First-principles data

With PET-OMAD-S+D3(BJ) (machine-learned potential), we obtain for Mg2SnSiN4 in I-4 (biaxially strained by +1% in the (001) plane) an energy relative to the unstrained structure of 0.736 meV/atom and an average in-plane normal stress (+ tensile, − compressive) of 1.059 GPa.
With PET-OMat-S (machine-learned potential), we obtain for MoCoAl10 in R-3 (+2.4% biaxial strain in the (0001) plane, other dimensions held) an energy relative to the unstrained structure of 12.41 meV/atom and an average in-plane normal stress (+ tensile, − compressive) of 5.199 GPa.
With RPBE, we obtain for Li3LaBi2 in P-3m1 (-2% biaxial strain in the (0001) plane) an energy relative to the unstrained structure of 5.246 meV/atom and an average in-plane normal stress (+ tensile, − compressive) of -1.707 GPa.
With WC, we obtain for niggliite (PtSn) (-1% [11-20] uniaxial strain) (remark: doubtful: it includes the strain energy of another functional's geometry) an energy relative to the unstrained structure of -0.470 meV/atom.
With SevenNet-l3i5+D3(BJ) (machine-learned potential), we obtain for low-temperature 4H-strontium manganite (biaxially strained by +3% in the (001) plane) (remark: not the ground state) an energy relative to the unstrained structure of 15.06 meV/atom and an average in-plane normal stress (+ tensile, − compressive) of 6.324 GPa.
With PBE+D3(BJ), we obtain for Mg2ZnCl6 in C2/m (biaxially strained by +2% in the (100) plane) an energy relative to the unstrained structure of 2.096 meV/atom and an average in-plane normal stress (+ tensile, − compressive) of 0.876 GPa.
With MACE-MPA-0 (machine-learned potential), we obtain for L10 PtZn in P4/mmm (-3.6% biaxial strain in the (001) plane, other dimensions held) an energy relative to the unstrained structure of 53.60 meV/atom and an average in-plane normal stress (+ tensile, − compressive) of -18.35 GPa.
With PET-OMat-S (machine-learned potential), we obtain for Nb2PtPdSi2 in Pmn21 (+3% biaxial strain in the (001) plane) an energy relative to the unstrained structure of 27.09 meV/atom and an average in-plane normal stress (+ tensile, − compressive) of 8.951 GPa.
With PET-OMat-S (machine-learned potential), we obtain for In4PAsSb2 in I-4 (biaxially strained by +1.5% in the (001) plane) an energy relative to the unstrained structure of 2.671 meV/atom and an average in-plane normal stress (+ tensile, − compressive) of 0.871 GPa.
With MACE-MPA-0 (machine-learned potential), we obtain for WMo in Ama2 (biaxially strained by +0.8% in the (010) plane) an energy relative to the unstrained structure of 1.670 meV/atom and an average in-plane normal stress (+ tensile, − compressive) of 2.057 GPa.
With GFN1-xTB (tight binding), we obtain for Ga3AlP3As in Cm (+1.5% [010] uniaxial strain) an energy relative to the unstrained structure of 1.464 meV/atom and a uniaxial stress (tension positive) of 1.395 GPa.
Calculations on wurtzite gallium nitride in P63mc (biaxially strained by +1.5% in the (0001) plane) with PBEsol yield an energy relative to the unstrained structure of 6.489 meV/atom and an average in-plane normal stress (+ tensile, − compressive) of 6.088 GPa.
Calculations on AgTaO3 in R-3c (+1.5% uniaxial strain along [1-100]) with PBEsol yield an energy relative to the unstrained structure of 1.482 meV/atom and a uniaxial stress (tension positive) of 2.794 GPa.
With PET-OMat-S (machine-learned potential), we obtain for Nb3WC2 in Cm (+0.5% uniaxial strain along [001]) an energy relative to the unstrained structure of 0.312 meV/atom and a uniaxial stress (tension positive) of 1.476 GPa.
With PBE, we obtain for rock-salt thallium bromide in Fm-3m (-1.2% [001] uniaxial strain) an energy relative to the unstrained structure of 0.614 meV/atom and a uniaxial stress (tension positive) of -0.434 GPa.
Calculations on SiGe in R3m (biaxially strained by -0.5% in the (0001) plane) with PET-MAD-S 1.6 (machine-learned potential) yield an energy relative to the unstrained structure of 0.623 meV/atom and an average in-plane normal stress (+ tensile, − compressive) of -0.919 GPa.
With PBEsol, we obtain for Mg3ZnO4 in Cmmm (-2.4% uniaxial strain along [010], other dimensions held) an energy relative to the unstrained structure of 5.317 meV/atom and a uniaxial stress (tension positive) of -7.765 GPa.
With Stillinger-Weber (force field), we obtain for a sheet of Mo2SeS3 (ε_biax = +0.8% in plane) an energy relative to the unstrained structure of 1.438 meV/atom and a mean in-plane stress (σ_xx + σ_yy)/2 (negative in compression) of 0.988 N/m.
Calculations on TaNbO5 in Pmm2 (+2% (100) biaxial strain, out-of-plane dimension fixed) with SevenNet-0 (machine-learned potential) yield an energy relative to the unstrained structure of 11.45 meV/atom and an average in-plane normal stress (+ tensile, − compressive) of 5.937 GPa.
With PBEsol, we obtain for Cd2SSe in P-4m2 (+2% uniaxial strain along [100]) an energy relative to the unstrained structure of 0.931 meV/atom and a uniaxial stress (tension positive) of 0.843 GPa.
Calculations on Fe2CoPt2Ir3 in Pmm2 (biaxially strained by -3% in the (010) plane) with CHGNet 0.3.0 (machine-learned potential) yield an energy relative to the unstrained structure of 13.09 meV/atom and an average in-plane normal stress (+ tensile, − compressive) of -5.585 GPa.
Calculations on Ta3W3N4 in P4mm (-1% [110] uniaxial strain) with MACE-MPA-0 (machine-learned potential) yield an energy relative to the unstrained structure of 1.680 meV/atom and a uniaxial stress (tension positive) of -4.623 GPa.
With Tersoff (force field), we obtain for Ge3Si in P-6m2 (-2% [0001] uniaxial strain) an energy relative to the unstrained structure of 4.448 meV/atom and a uniaxial stress (tension positive) of -3.257 GPa.
Calculations on Ba2ZrTiO6 in Amm2 (biaxially strained by -2% in the (100) plane) with PET-MAD-S 1.6+D3(BJ) (machine-learned potential) yield an energy relative to the unstrained structure of 9.535 meV/atom and an average in-plane normal stress (+ tensile, − compressive) of -5.717 GPa.